{"compound": "Ir₆CoB₃", "space_group": "P2₁/m", "method": "DFT-r2SCAN", "PDOS(EF) of cobalt 3d orbitals per eV per atom of Co": 0.57, "PDOS(EF) of iridium 5d orbitals per eV per atom of Ir": 0.52, "PDOS(EF) of boron 2p orbitals per eV per atom of B": 0.075}
{"compound": "Mo₂V₂C₃", "space_group": "C2/m", "method": "DFT-r2SCAN", "PDOS(EF) of vanadium 3d orbitals per eV per atom of V": 0.89, "PDOS(EF) of molybdenum 4d orbitals per eV per atom of Mo": 0.69, "PDOS(EF) of carbon 2p orbitals per eV per atom of C": 0.073}
{"compound": "In₃Sb₂", "space_group": "P3̄m1", "method": "r2SCAN+rVV10", "PDOS(EF) of indium 5s orbitals per eV per atom of In": 0.18, "PDOS(EF) of indium 5p orbitals per eV per atom of In": 0.20, "PDOS(EF) of antimony 5s orbitals per eV per atom of Sb": 0.063, "PDOS(EF) of antimony 5p orbitals per eV per atom of Sb": 0.18}
{"compound": "Cu₂Mg₂Ge", "space_group": "C2/c", "method": "DFT-r2SCAN", "PDOS(EF) of copper 3d orbitals per eV per atom of Cu": 0.064, "PDOS(EF) of germanium 4s orbitals per eV per atom of Ge": 0.042, "PDOS(EF) of germanium 4p orbitals per eV per atom of Ge": 0.38}